Within rev-vdW-DF2, Al(Me-amd)I adsorbed on Al-terminated Ni2Al3(10-11) (Me-amd: N,N'-dimethylacetamidinate) (remark: this method missed its lab check) is found to have a formation energy with Al(s), CH4(g), NH3(g), HI(g) and H2(g) as reference species of -0.04 eV.
Within r2SCAN+rVV10//rev-vdW-DF2, NH2NH* on N(CH3)2-precovered Mo(110), 4.5 N(CH3)2 nm⁻² (surface cell area 1.12 nm²) (remark: the same calculation in rev-vdW-DF2 missed its lab check on clean surfaces; the layer rearranges into a higher form than its reference, and a lower one may exist) is found to have a reaction energy of formation from gaseous NH3 and gaseous H2 of 0.73 eV and an E_ads − E_ads(clean surface), positive if weaker of 1.08 eV.
interstitial H near the interface of HfO2/SiO2 on Si(001) (6.5 Å into the Si from interface 1, the upper (001) face of Si against SiO2, bonded to 2 Si at charge +1, bonded to 1 Si at charge -1, Fermi level at the VBM of Si, against H2 molecules) was studied in HSE06 (remark: one site in one model; its depth differs with its charge; not checked against measurements), where its defect formation energy in charge state -1 equals 2.41 eV.
C2H5 adsorbed on Rh(111) precovered with 1.9 acac per nm² (1.57 nm² cell, acac: acetylacetonate) was studied in optB88-vdW//rev-vdW-DF2 (remark: the same calculation in rev-vdW-DF2 missed its lab check on clean surfaces), where its reaction energy of formation from gaseous CH4 and gaseous H2 equals 0.81 eV.
Within HSE06, interstitial H close to the interface of HfO2 on the Ga-terminated (001) surface of GaAs (0.1 Å into the amorphous HfO2 from interface 2, the lower cation-terminated (001) face of GaAs against HfO2, bonded to 1 O at charge +1, bonded to 1 Ga + 1 Hf at charge -1, Fermi level at the VBM of GaAs, against H2 molecules) (remark: one site in one model; not checked against measurements) is found to have a defect formation energy in charge state +1 of -0.26 eV and a defect formation energy in charge state -1 of 1.82 eV.
CH2CH2OH adsorbed on Ru(0001) precovered with 0.6 cymene per nm² (1.59 nm² cell, cymene: p-cymene) was studied in rev-vdW-DF2 (remark: this method missed its lab check on clean surfaces), where its E_form (ref. CH4(g), H2O(g), H2(g)) equals 1.37 eV.
Within RPBE//rev-vdW-DF2, atomic H adsorbed on Ir(211) precovered with 1.6 (MeCp) per nm² (surface cell area 1.82 nm²) (remark: the same calculation in rev-vdW-DF2 missed its lab check on clean surfaces) is found to have a formation energy with H2(g) as the reference state of -0.63 eV.
interstitial O near a-SiO2 on a-InGaZnO4, model 2 (depth 1.1 Å in amorphous SiO2 measured from interface 2, bonds to 1 In and 1 O in the +1 charge state and to 3 In in the -2 state, Fermi energy at the VBM of a-InGaZnO4, referenced to molecular O2) was studied in HSE06 (remark: one site in one model; its depth differs with its charge; not checked against measurements), where its defect formation energy in charge state +1 equals 0.19 eV.